Computed values

With DFT-r2SCAN, we obtain for Al3PtSc3Si2 (P-62m, #189) (remark: metallic, and in good metals electrons carry most of the heat) a bulk over shear modulus of 1.49, a longitudinal sound speed of 6.70 km/s, a transverse sound speed of 3.99 km/s, a mean sound speed of 4.42 km/s, a Debye temperature of 510 K and a minimum lattice thermal conductivity of 1.2 W/(m K).

With DFT-r2SCAN, we obtain for ScHf5N4 (C2/m) a states at Fermi level with spin-orbit coupling of 0.33 per eV per atom and a cohesive energy with spin-orbit coupling of 6.91 eV/atom.

Calculations on La2MnVS6 (P21/c) with DFT-r2SCAN yield an elastic constant (C44) of 50.1 GPa, an elastic constant (C55) of 37.3 GPa, an elastic constant (C66) of 16.3 GPa, an elastic constant (C15) of -1.6 GPa, an elastic constant (C25) of 0.3 GPa and an elastic constant (C35) of -3.6 GPa.

Calculations on C7H8Cu2N16 (P-1, #2) with r2SCAN+rVV10 yield an energy above hull of 419 meV/atom, a cohesive energy of 4.51 eV/atom and a density of 2.05 g/cm³.

Calculations on SnPtNi14 (Amm2, #38) with DFT-r2SCAN yield a site moments (Pt) of 0.17 μB.

Calculations on Al2PtSrSi (I4mm, #107) with DFT-r2SCAN yield a shear modulus of 52.2 GPa, a Young's modulus of 132 GPa, a Poisson ratio of 0.26, a density of 6.17 g/cm³, a hydrostatic bulk modulus of 92.8 GPa and a universal anisotropy index of 0.15.

Calculations on Sc2Rh2O7 (Fd-3m) with DFT-r2SCAN yield a mean Bader basin volume (Sc) of 8.6 Å³, a mean Bader basin volume (Rh) of 10.9 Å³ and a mean Bader basin volume (O) of 11.2 Å³.

With DFT-r2SCAN, we obtain for Sn3WV12 (Pmmm, #47) a field gradient Vzz (W) of -5.86 ×10²¹ V/m² and a field gradient's asymmetry (W) of 0.39.